First-principles data

formula & system & theory & peak retarding force on the recoiling nitrogen atom [eV/Å] & nitrogen height increase Δh at peak force [Å] & trajectory angle to the surface normal upon detachment of the nitrogen [deg] & lateral translational energy of N upon detachment from the surface [eV] & slab kinetic energy as the N atom clears the surface [eV] & maximum substrate atom displacement at the moment of N escape [Å] \\
\hline
(0001) surface of ruthenium, initially bare, with 1.3 nitrogen atoms added per square nanometer & recoil ejection of N from the surface, one trajectory with 6.583 eV imparted along the outward normal to the topmost atom, N, held to the surface by 3 N-Ru bonds, 0.76 nm² surface cell at 0 K & r²SCAN molecular dynamics & 5.79 & 0.88 & 4 & 0.00 & 0.25 & 0.15 \\